Computed values

Compound; Symmetry; Method; net magnetization [μ_B/atom]
hexagonal RuCo5Cu2; #187; v2-sregTM; 1.07